Si(111), with one H on each top Si atom, then modified (H replaced by F: 2.6 per nm²), recoil ejection of F from the surface, kick along the outward normal to the F atom, which has 1 F-Si bond to the surface and is outermost, 1.15 nm² cell at 0 K, one trajectory after a recoil of 6.659 eV by r2SCAN molecular dynamics -> potential energy change at 6.87 fs 1.64 eV, potential energy change at 15.18 fs 3.31 eV, potential energy change at 24.18 fs 4.37 eV, potential energy change at 36.18 fs 5.13 eV, potential energy change at 51.18 fs 5.52 eV, potential energy change at 67.68 fs 5.64 eV
clean (100) surface of tungsten, one impact of a neutral 8 eV He atom, incidence along the surface normal, impact parameters of 1.16 Å and 1.63 Å with respect to two first-layer W atoms, surface temperature 0 K, depth counted downward from the top host atom by r2SCAN molecular dynamics (remark: one trajectory, not a mean) -> potential energy change at 23.8 fs 4.18 eV, potential energy change at 28.3 fs 1.53 eV, potential energy change at 32.1 fs 0.69 eV, potential energy change at 35.7 fs 0.33 eV, potential energy change at 39.2 fs 0.21 eV, potential energy change at 42.7 fs 0.19 eV